Simulation summary

3C-SiC, Fe_i, neutral, 2 unpaired electrons
functional: PBEsol
remark: from a small supercell, whose images affect the defect strongly; the force constants are rough
on-site force constant of Fe along the softest direction: 19.5 eV/Å²
Fe self-force constant in the principal direction of intermediate stiffness: 21.3 eV/Å²
on-site IFC of Fe (stiffest axis): 21.3 eV/Å²

Zn-site-doped ZnO (P63mc, [Zr]/([Zr]+[Zn]) = 2.78%, N_Zr = 1.2×10²¹ cm⁻³), periodic array of neutral dopants, at the undoped r2SCAN lattice, no spin-orbit coupling
functional: TASK on r2SCAN geometries
remark: not checked against measurements
valence-band shift ΔE_v relative to the undoped crystal, aligned at the host cores: 0.008 eV
spectral weight P_Km(k) of the valence band edge state: 82 %
Zr character of the VBM: 0.1 %
CBM shift upon doping, with host-core alignment: -0.111 eV
Bloch character retained by the conduction band edge: 97 %
proportion of the CBM wavefunction residing on Zr: 1.0 %

an isolated pair of neutral O and In atoms, lowest electronic state found, relative to the separate atoms
functional: scalar-relativistic ωB97M-V
remark: not checked against measurements
interaction energy at a separation of 1.8 Å: -3.303 eV

Si substituting for Ni at the coincidence interface of Si-terminated NiSi2(111) with Ta-terminated WC-type TaN(0001), one antisite atom per 0.88 nm², matched at 7:12 surface cells, rotated by 10.9°, TaN strained by -1% and -1%
functional: PBEsol
remark: not checked against measurements; an idealized interface, with no sites tried inside the TaN
lowest segregation energy, referenced to a substitutional site in bulk NiSi2 (negative values favour segregation): -1.08 eV

CaF2-type Ga2Pt
functional: PBEsol + Boltzmann transport
remark: the same calculation in r2SCAN missed its lab check
electron-phonon resistivity ρ_e-ph at T = 295 K: 10.9 μΩ·cm
electron-phonon resistivity ρ_e-ph at T = 373 K: 13.9 μΩ·cm
electron-phonon resistivity ρ_e-ph at T = 673 K: 25.5 μΩ·cm

GaN (wurtzite), Mg content 8.33% and Ta content 4.17% of cation sites, stress-free, one quasi-random Ga42Mg4Ta2N48 cell, single domain
functional: r2SCAN
remark: not checked against measurements
piezoelectric tensor component e33: 0.86 C/m²
piezoelectric tensor component e31: -0.40 C/m²
piezoelectric tensor component e15: -0.26 C/m²
piezoelectric modulus e31,f of a laterally clamped film: -0.64 C/m²

chlorine substituted for titanium at the (113) twin boundary in C54-structured TiSi2, one solute atom per 0.72 nm², with a the shortest axis and c the longest
functional: PBEsol
remark: not checked against measurements; a lower, rearranged form isn't counted; the fracture surfaces are metastable
change in Griffith work of interfacial separation per solute atom (Rice-Wang, negative if embrittling), solute kept at the site where cleavage finds it: -2.12 eV

one Cu atom on free-standing monolayer 1H-WSe2 with a vacancy of one W and three of its Se neighbours (cut from the upper face)
functional: RPBE on r2SCAN+rVV10 geometries
remark: not checked against measurements; leaving the opening costs more
through-layer migration barrier for an atom landing on the upper face, relative to its landing site: 0.00 eV
through-sheet diffusion barrier from below, starting at the landing site: 0.01 eV

the reaction CH* → C* + H* on Si-terminated tetragonal WSi2(112)
functional: rev-vdW-DF2
C-H separation at the saddle point for the dissociating bond: 1.84 Å
imaginary frequency of the transition state (magnitude, rigid slab): 773 cm-1
q_ads(TS), net Bader charge: -2.14 e
ZPVE correction to the forward barrier height: -0.17 eV

NiAl (CsCl prototype), Σ5 (310)[001] symmetric tilt GB, Zr on Al site, one solute atom per 0.78 nm²
functional: r2SCAN
remark: not checked against measurements; the host has moments that may be an artifact
change in Griffith work of interfacial separation per solute atom (Rice-Wang, negative if embrittling), solute kept at the site where cleavage finds it: 0.22 eV
ΔW_sep (solute at its as-cleaved surface site): 0.05 J/m²
segregation energy at the free surface without solute redistribution after cleavage, zero at a substitutional site in bulk NiAl (negative = segregates): -0.77 eV

C (Fd-3m), Mg_C, charge -1, spin 1/2, about C3v symmetry, nucleus: C with 4 C at 1.52 to 1.54 Å, 3.68 Å from the atom with the most spin, mean of 3 alike
functional: HSE06
¹³C hyperfine A-tensor eigenvalue closest to zero: 5.72 MHz
¹³C hyperfine tensor eigenvalue with the second-largest absolute value: 5.90 MHz
largest-magnitude principal component of the carbon-13 HFC tensor: 10.5 MHz
core-polarization correction to the ¹³C Fermi-contact hyperfine coupling: -1.17 MHz

reaction Ni(iPr-dad)2* → Ni(CH3CH(CH2)NCHCHNCH(CH3)CH3)(iPr-dad)* + H* on Ni-terminated δ-Ni2Si(100) (axes b < a < c), iPr-dad: 1,4-diisopropyl-1,4-diazabutadiene
functional: rev-vdW-DF2
remark: the barrier may be too low, as DFT didn't follow the whole path
C-H separation at the saddle point for the dissociating bond: 1.73 Å
imaginary frequency of the transition state (magnitude, rigid slab): 715 cm-1
q_ads(TS), net Bader charge: -0.17 e
ZPVE correction to the forward barrier height: -0.09 eV

CHCC* dissociation into CHC* and C* on Ir(211)
functional: optB88-vdW//rev-vdW-DF2
remark: the same calculation in rev-vdW-DF2 missed its lab check
intrinsic activation energy of the surface step, from the adsorbed reactant: 1.13 eV

alpha-GaN, N_i, net spin 1 μB at charge +2 and 2 μB at charge +1
functional: r2SCAN + one-dimensional multiphonon theory with HSE06 coupling
remark: one charge would lose its carrier to a band; other routes probably dominate; such values missed their lab check badly, and real capture can be far faster
electron-capture cross section of the +2 charge state at 300 K, direct multiphonon process: 6.2e-22 cm²

Mo_5 on β-Si3N4(10-10) (4.5 NH2 nm⁻² and 4.5 NH nm⁻²), lowest flat-lying form
functional: r2SCAN+rVV10
remark: the flat form isn't level
shortest Mo-Mo internuclear distance in the cluster: 2.16 Å
shortest interatomic distance to H in the surface: 2.24 Å
Q_Bader of the cluster: 0.29 e
m_s of the cluster (Hirshfeld, net): 0.0 μ_B
adhesion energy relative to the free cluster frozen in its supported geometry (positive = bound): 4.42 eV

B2H6/β-Ga2O3(010) adsorption system, bare surface, coverage 0.73 per nm², reacted: split into B2H5 (on O) and H (on Ga), 1 B-H bond opened
functional: RPBE-D3//r2SCAN+rVV10
remark: not checked against measurements; the surface is metastable, as it has a lower form; other products may be lower
reaction energy for chemisorption from the gas, with reaction at the surface (negative = exothermic): -2.44 eV

pristine Ru(0001), reaction BuCCH → C6H9* + H* (by C-H scission; BuCCH = 1-hexyne), 1.01 nm² cell
functional: RPBE//r2SCAN+rVV10
remark: not checked against measurements
reaction energy from the separated reactants to the adsorbed products: -1.84 eV

a-In-Ga-O (cation ratio In:Ga = 3:1), O atom (bonded to 3 In and 1 Ga at 1.83 to 2.55 Å), defect-free, quenched sample 1
functional: LAK on r2SCAN geometries
remark: such values missed their lab check; a learned potential made the glass
¹⁷O QCC (C_Q): 1.97 MHz

low-density non-crystalline InGaZnO4 (mass density 5.24 g/cm³), O atom (bonded to 1 In and 2 Ga; 2.93 Å from the defect) at an O vacancy holding one H (charge +1; as H on metal; the missing O was bonded to 2 In and 1 Ga; nearest metals Ga at 1.8 Å, In at 2.3 Å, In at 2.4 Å, Ga at 3.3 Å and In at 3.4 Å)
functional: r2SCAN
remark: not checked against measurements; a learned potential made the glass; without the cell's charged background, about 0.2 eV higher per unit of positive charge; with the core hole its sign may differ
initial-state ΔBE(O 1s) vs. the O mean in the defect-free film: -0.02 eV
change in the atom's initial-state O 1s binding energy on introducing the defect: -0.42 eV

m-HfO2, Ni_i, charge +3, spin 1/2, about C1 symmetry
functional: DD-PBE0 on HSE06 geometries
N↑ − N↓ summed over all Hf atoms: 0.00 electrons
N↑ − N↓ summed over all Ni atoms: 0.93 electrons
N↑ − N↓ summed over all O atoms: 0.06 electrons

amorphous In-Ga-Zn oxide (In:Ga:Zn = 3:1:2), In atom (neighbours O at 2.11, 2.14, 2.15, 2.27 and 2.53 Å; H at 1.87 Å; nearest metal Zn at 2.95 Å; 1.87 Å from the defect) at an O vacancy holding one H (charge 0; as H on metal; the missing O was bonded to 2 In, 1 Ga and 1 Zn; nearest metals Zn at 1.9 Å, Ga at 2.0 Å, In at 2.1 Å, In at 2.2 Å and Ga at 3.7 Å)
functional: LAK on r2SCAN geometries
remark: a learned potential made the glass; it may ionize in a larger cell; this form is never the stable one in HSE06
s contribution to the local spin moment in the PAW sphere: 0.011 electrons
n_p↑ − n_p↓ within the atomic PAW sphere: 0.010 electrons
d-orbital spin population in the atom's PAW sphere: 0.003 electrons

bond scission of adsorbed SiCHCH2 that gives CH2CH* and Si* on copper (111)
functional: rev-vdW-DF2
remark: not checked against measurements
reaction energy E_rxn, non-interacting separate adsorbates: 0.89 eV

gas-phase dissociative electron attachment e⁻ + B(OiPr)3 → B(OiPr)2 + OiPr⁻
functional: PBE0-D3(BJ)//ωB97X-D3(BJ)
remark: not checked against measurements
thermochemical reaction threshold ΔE(0 K): 3.95 eV

gaseous SiMe(OMe), name: methoxo(methyl)silicon
functional: r2SCAN-D4//ωB97X-D3(BJ)
remark: not checked against measurements
vertical ionisation energy (VIE): 8.11 eV
adiabatic ionization energy: 7.66 eV

gas-phase dissociative ionization e⁻ + AlMe2(CH2tBu) → AlMe(CH2tBu)⁺ + CH3 + 2 e⁻
functional: ωB97M-V//ωB97X-D3(BJ)
remark: not checked against measurements
thermochemical reaction threshold ΔE(0 K): 9.20 eV

amorphous ZrO2, reaction Zr-O + NH3 → Zr-NH2 + H-O of one molecule with one Zr-O bond, mean over 2 typical bonds
functional: r2SCAN on r2SCAN+rVV10 geometries
remark: barely checked against measurements; a learned potential made the glass; probably about 0.2 eV too low, to judge by coupled cluster on molecules; the search is unsure in glasses with a metal; the molecule may have easier ways to react; at some sites the attacked bond doesn't fully break; at some sites it includes a lasting rearrangement of the glass
energy of the transition state with respect to the separated reactants (free molecule and glass): 3.01 eV

a-SiO2 with a surface OH coverage of 4.1 per nm², tetrakis(dimethylamido)zirconium adsorbed on a full inhibitor layer of bis(dimethylamino)dimethylsilane (bound by SiMe2(NMe2)2 + H* → SiC4H12N* + C2H7N; 2.1 per nm²), less one molecule per cell,, 1.45 nm² cell
functional: transition-state theory on HSE06-D3(BJ)//r2SCAN+rVV10
remark: not checked against measurements; one patch of a glass that a learned potential made; the reference layer relaxed to a lower form; the slab has a lower form; with estimated vibrations
molecular desorption activation energy from the local Arrhenius slope at 250 °C: 0.81 eV
log10[k_des,mol (s⁻¹)] at 150 °C: 9.3
log10[k_des,mol (s⁻¹)] at 250 °C: 11.2
log10[k_des,mol (s⁻¹)] at 350 °C: 12.4

[Al(C4H2O4)(H2O)4]+ in aqueous media, octahedral, singlet, ligand bound by 2 carboxyl O; ligand, in any protonation state: maleate
functional: ωB97M-V/SMD//B3LYP-D4 with no outer waters
partial charge on Al from IAO population analysis: 1.50 e
intrinsic atomic orbital charge on the maleate ligand: -1.36 e
average IAO charge per water ligand: 0.22 e
q_IAO(most positive H): 0.454 e

a Si dangling bond (backed by two O and one Si) near the interface of SiO2 on Si(110), 1.4 Å into the amorphous SiO2 from interface 1
functional: HSE06
remark: one site in one model; one charge is only metastable; this method missed its lab check
Fermi energy relative to the Si VBM at which charge states 0 and -1 are equally stable: 1.54 eV

anatase-phase TiO2 in which 1 Be and 2 Ta replace Ti atoms in a cell of 16 formula units, lowest arrangement found, stress-free, space group P1, the ideal anatase cell's axes a ≤ b
functional: PBEsol
remark: not checked against measurements; includes local shifts around the defects
polar displacement parallel to a averaged over titanium sites: 0.012 Å
average Ti polar off-centering along b: 0.001 Å
mean polar off-centring of titanium along the c axis: 0.009 Å

N2* on Si-terminated HfSi(210) (cell axes b < c < a)
functional: rev-vdW-DF2
change in zero-point energy upon adsorption: 0.04 eV
adsorbate net charge from Bader charge analysis: -0.23 e
work function change upon adsorption at one adsorbate per 1.07 nm²: 0.07 eV
upper end of the adsorbate's harmonic vibrational spectrum: 2158 cm-1

Si substituting for Ni at the (110) twin boundary in MnP-type NiSi, substituting for Ni 2.9 Å from the boundary plane, one antisite atom per 0.68 nm²
functional: r2SCAN
remark: not checked against measurements
segregation energy from substitutional solution in the NiSi bulk (negative when the solute is bound): -0.29 eV